Computed values

We ran DD-RSH-CAM on Cd_Si in 4H-SiC (Wyckoff 2b site, 4-fold coordinated by C, mean neighbour distance 1.89 Å) and found that its Cd–C nearest-neighbour bond length for charge +1 is 2.18 Å, its magnitude of the Cd displacement from its lattice site for defect charge +1 is 0.01 Å, its Cd–C nearest-neighbour bond length for charge 0 is 2.11 Å, its magnitude of the Cd displacement from its lattice site for defect charge 0 is 0.04 Å, its Cd–C nearest-neighbour bond length for charge -1 is 2.14 Å and its magnitude of the Cd displacement from its lattice site for defect charge -1 is 0.04 Å.